DFT results

F/α-cristobalite SiO₂(101) at a coverage of 4.9 nm⁻², etch step (*O)3SiF + H(g) → (*O)2SiHF + *O• (H• breaking the Si-O back bond, from the Si side), simulation box with 1.63 nm² in-plane area / HSE06-D3(BJ)//r2SCAN+rVV10 (remark: this method missed its lab check on barriers; a lower path may exist; semilocal DFT tends to lower or remove radicals' barriers; the saddle may be that of another motion) / ΔE‡ relative to the adsorbed reactants 1.93 eV / effective activation energy Ea,eff (greatest rise from any state to any later state) 1.93 eV